DFT results

cubic ordered In0.25Al0.75As in #215, Ca atom occupying an In lattice site, ordered alloy / r2SCAN meta-GGA / shortest Ca–As bond length, q = 0 2.76 angstrom / off-center displacement of Ca (charge state 0) 0.31 angstrom / shortest Ca–As bond length, q = -1 2.76 angstrom / off-center displacement of Ca (charge state -1) 0.02 angstrom